InGaZnO4 in a low-density amorphous state at 4.75 g/cm³, O atom (bonded to 2 In and 2 Ga; 3.58 Å from the defect) at an O vacancy (charge 0; the missing O was bonded to 3 In; nearest metals In at 1.9 Å, In at 2.1 Å, In at 2.4 Å, Ga at 3.3 Å and Ga at 3.6 Å) by r2SCAN meta-GGA (remark: not checked against measurements; a learned potential made the glass; with the core hole its sign may differ) -> O 1s binding energy shift in the initial-state approximation, relative to the O mean in the pristine film 0.38 eV, defect-induced initial-state shift in the O 1s binding energy of the same atom 0.20 eV